{"compound": "Pt7In3 intermetallic", "space_group": "C2/m, No. 12", "system": "+1.6% uniaxial strain along [010]", "method": "GGA-PBEsol", "average DOS within approximately ±0.2 eV of the Fermi level [states/eV per atom]": 0.565, "strain energy per atom [meV atom⁻¹]": 1.705, "uniaxial stress (tension positive) [GPa]": 2.077}
{"compound": "magnesium cobalt aluminum oxide MgCoAl4O8", "space_group": "F-43m, No. 216", "method": "GGA-PBEsol", "formation energy from the elements [eV per atom]": -2.7}